At the optB88-vdW//rev-vdW-DF2 level, Mo(CH3NCH2)(N(CH3)2)* on Mo(110) (remark: the same calculation in rev-vdW-DF2 missed its lab check) shows a reaction energy to form it from solid molybdenum and gaseous CH4, NH3 and H2 of 1.56 eV.

According to ωB97M(2)//PBE0-D3(BJ), the gas-phase reaction Co(acac)(C4H6) → Co(C4H6) + acac (C4H6: butadiene, acac: acetylacetonato) (remark: not checked against measurements; a ground state's spin is unsure) has a bond dissociation enthalpy (BDE) at 298 K of 456.1 kJ mol⁻¹.

According to LAK on r2SCAN geometries, an O atom (bonded to 2 In, 1 Ga and 1 Zn; 3.38 Å from the defect) at interstitial H (charge -1; as a hydroxyl; nearest metals Zn at 2.5 Å, Ga at 2.5 Å, Ga at 2.6 Å, Ga at 2.8 Å and Ga at 3.2 Å) in In-Ga-Zn oxide (amorphous, 2:3:1 metal atomic ratio) (remark: such values missed their lab check; a learned potential made the glass; metals trap two of the electrons, and in HSE06 such forms are almost never as stable as charge +1) has a nuclear quadrupole coupling constant C_Q of ¹⁷O of -2.34 MHz.

At the LAK on r2SCAN geometries level, a Ga atom (bonded to 5 O; 3.58 Å from the defect) at interstitial H (charge -1; as H on metal; nearest metals Ga at 1.6 Å, Ga at 1.9 Å, Ga at 2.6 Å, Zn at 2.7 Å and Zn at 3.2 Å) in a-GaZnO (Ga:Zn = 2:1) (remark: such values missed their lab check; a learned potential made the glass; usually not the lowest form at this charge) shows a ⁷¹Ga quadrupole coupling C_Q (eQV_zz/h) of 15.9 MHz.

At the r2SCAN+rVV10 level, a Pca2_1 ZrO2 (101) slab in vacuum (8 cation layers) (polar axis along c, under +1.5% biaxial strain, clean surfaces) (remark: not checked against measurements) shows an energy of the corresponding bulk at the same strain with respect to unstrained monoclinic (P21/c) bulk of 51.6 meV per cation.

According to transition-state theory on optB88-vdW//r2SCAN+rVV10, the reaction O-H* + TiI4 → O-TiI3* + HI on methylated amorphous SiO2 (a model of SiOCH), with 2.8 Si-CH3 and 1.4 OH per nm² (1.45 nm² cell, gas at 10 Pa) (remark: r2SCAN+rVV10 missed its lab check on sticking probabilities; one patch of a glass that a learned potential made; the slab may have a lower form) has a log10 of the net rate per site in s⁻¹ at 150 °C, ignoring competing reactions of 2.9, a log10 of the net rate per site in s⁻¹ at 250 °C, ignoring competing reactions of 2.1, a log10 of the net rate per site in s⁻¹ at 350 °C, ignoring competing reactions of 1.6 and a log10 of the net rate per site in s⁻¹ at 450 °C, ignoring competing reactions of 1.2.

At the ωB97M-V//PBE0-D3(BJ) level, the gas-phase reaction [Nb(NH2)5]2 → 2 Nb(NH2)5 (remark: not checked against measurements) shows an enthalpy change of dissociation at 298 K of 121.2 kJ mol⁻¹, a reaction Gibbs free energy at 298 K and 1 bar of 51 kJ mol⁻¹, a reaction Gibbs free energy at 500 K and 1 bar of 3 kJ mol⁻¹ and a reaction Gibbs free energy at 700 K and 1 bar of -45 kJ mol⁻¹.

At the HSE06 on r2SCAN geometries level, an O atom (bonded to 1 In and 3 Zn; to 1 In and 4 Zn without the defect; 3.22 Å from the defect) at an O vacancy (charge +2; the missing O was bonded to 2 In and 2 Zn; nearest metals In at 1.6 Å, Zn at 2.8 Å, In at 2.8 Å, Zn at 3.2 Å and Zn at 3.2 Å) in a-InZnO (In:Zn = 1:3) (remark: such values missed their lab check; a learned potential made the glass; includes a lasting rearrangement of the glass) shows a nuclear quadrupole coupling constant C_Q of ¹⁷O of -2.38 MHz.